DFT results

TaNb4Mo5 (P4/mmm) by r2SCAN meta-GGA -> lattice constant a 3.218 Å, lattice constant c 16.10 Å, density 10.29 g/cm³, mean distance to the nearest neighbour 2.786 Å, shortest distance between two atoms 2.784 Å